Q: What does PBE0-D3(BJ)//ωB97X-D3(BJ) give for gaseous Sc(SH) (name: (sulfanyl)scandium) (remark: not checked against measurements)?
A: The VDE of the anion is 1.06 eV.

Task: estimate the CCSD(T)//ωB97X-D3(BJ) result for gaseous Re(NMe2) (name: (dimethylamido)rhenium) (remark: not checked against measurements; includes a large, rough spin-orbit shift).
Answer: VDE of the anion 0.80 eV

Task: estimate the ωB97M-V//ωB97X-D3(BJ) result for gaseous WI6 (name: tungsten hexaiodide) (remark: not checked against measurements; far from the other functionals; probably a little low, as the bonds to iodine come out too short).
Answer: VDE of the anion 4.59 eV

Q: What does r²SCAN-D4//ωB97X-D3(BJ) give for gaseous P(NH2) (name: amidophosphorus) (remark: not checked against measurements)?
A: The VDE of the anion is 0.54 eV.

Task: estimate the CCSD(T)//ωB97X-D3(BJ) result for gaseous RhF2(NH2) (name: amidodifluororhodium) (remark: not checked against measurements).
Answer: VDE of the anion 3.11 eV

Task: estimate the ωB97M-V//ωB97X-D3(BJ) result for gaseous ReI5 (name: rhenium pentaiodide) (remark: not checked against measurements; far from the other functionals; includes a large, rough spin-orbit shift; probably a little low, as the bonds to iodine come out too short).
Answer: VDE of the anion 4.33 eV

Task: estimate the ωB97M-V//ωB97X-D3(BJ) result for gaseous SiF3(SH) (name: trifluoro(sulfanyl)silane) (remark: not checked against measurements; spin-contaminated).
Answer: E(neutral) − E(anion) at the optimised anion geometry (weakly bound fragments) 3.21 eV

Q: What does B2GP-PLYP-D3(BJ)//ωB97X-D3(BJ) give for gaseous CuCp(thf) (name: (cyclopentadienyl)(tetrahydrofuran)copper) (remark: not checked against measurements; the ion is at best metastable)?
A: The E(neutral) − E(anion) at the optimised anion geometry (weakly bound fragments) is 1.35 eV.

Task: estimate the CCSD(T)//ωB97X-D3(BJ) result for gaseous BH2(OH2) (name: aquadihydridoboron) (remark: not checked against measurements).
Answer: E(neutral) − E(anion) at the optimised anion geometry (weakly bound fragments) 2.70 eV

Task: estimate the PBE0-D3(BJ)//ωB97X-D3(BJ) result for gaseous Ta(SH)3 (name: tris(sulfanyl)tantalum) (remark: not checked against measurements).
Answer: vertical detachment energy of the rearranged anion 2.13 eV

Task: estimate the r²SCAN-D4//ωB97X-D3(BJ) result for gaseous SiEt2Cl2 (name: dichlorodiethylsilane) (remark: not checked against measurements; the ion is at best metastable).
Answer: VDE of the anion 2.20 eV

Q: What does ωB97M-V//ωB97X-D3(BJ) give for gaseous BMe(AsH3) (name: (arsine)(methyl)boron) (remark: not checked against measurements; the ion is at best metastable)?
A: The VDE of the anion is 0.59 eV.